First-principles data

[PBE+D3(BJ)] trigonal Bi5SbTe6 (P3m1), (0001)-plane biaxial strain: +0.75%: relative change in the (0001) interplanar spacing = -0.792 %
[DFT (PBE)] wurtzite AlSb, (0001)-plane biaxial strain: -0.5%: relative change in the (0001) interplanar spacing = 0.223 %
[DFT-LDA] trigonal GaAlAsSb (P3m1), (0001)-plane biaxial strain: -2%: relative change in the (0001) interplanar spacing = 0.905 %
[DFT (PBE)] InGaPAs (R3m), +1.5% biaxial strain in the (0001) plane: relative change in the (0001) interplanar spacing = -0.706 %
[r2SCAN+D3(BJ)] rhombohedral PbHgTe2 (R3m), (0001)-plane biaxial strain: +3.6%: relative change in the (0001) interplanar spacing = -3.484 %
[DFT (PBEsol)] rhombohedral Ti2Ni2AlSb (R3m), (0001)-plane biaxial strain: -1.6%: relative change in the (0001) interplanar spacing = 1.189 %
[DFT (PBE)] trigonal Hg2SSe (P3m1), (0001)-plane biaxial strain: -2%: relative change in the (0001) interplanar spacing = 1.648 %
[DFT (PBE)] rhombohedral InGaAl2O6 (R3), (0001)-plane biaxial strain: +1%: relative change in the (0001) interplanar spacing = -0.620 %
[DFT (PBEsol)] wurtzite MgTe (P63mc), (0001)-plane biaxial strain: -4.5%: relative change in the (0001) interplanar spacing = 4.063 %
[DFT (PBE)] paraelectric LiNbO3 (R-3c), +1% biaxial strain in the (0001) plane: relative change in the (0001) interplanar spacing = -0.712 %
[DFT (r2SCAN)] rhombohedral MgCdGeSiO6 (R3), (0001)-plane biaxial strain: +3%: relative change in the (0001) interplanar spacing = -1.878 %
[DFT (PBEsol)] hexagonal MoRu (P-6m2), (0001)-plane biaxial strain: +0.8%: relative change in the (0001) interplanar spacing = -0.514 %
[rev-vdW-DF2] trigonal Ge2SbGaTe5 (P3m1), (0001)-plane biaxial strain: +1%: relative change in the (0001) interplanar spacing = -1.163 %
[DFT (PBEsol)] rhombohedral Zn2SnSiO6 (R3), (0001)-plane biaxial strain: +1.6%: relative change in the (0001) interplanar spacing = -1.091 %
[DFT (PBE)] beta-Si3N4, (0001)-plane biaxial strain: +0.75%: relative change in the (0001) interplanar spacing = -0.289 %
[rev-vdW-DF2] trigonal Pb2Bi2Se5 (P-3m1), (0001)-plane biaxial strain: +1%: relative change in the (0001) interplanar spacing = -1.115 %